Calculated properties

Compound, Functional, Remark, Adatom hop rate per path along the second-easiest diffusion direction at 25 °C [s⁻¹], Adatom hop rate per path along the second-easiest diffusion direction at 100 °C [s⁻¹], Adatom hop rate per path along the second-easiest diffusion direction at 250 °C [s⁻¹], Adatom hop rate per path along the second-easiest diffusion direction at 400 °C [s⁻¹]
adsorbed In monomer on Si(100)-(2×1) with one Cl at each end of every surface dimer, transition-state theory on r2SCAN+rVV10, this method missed its lab check on barriers; may depend on the cell and k-mesh, 280000, 5.6e+06, 1.7e+08, 1.2e+09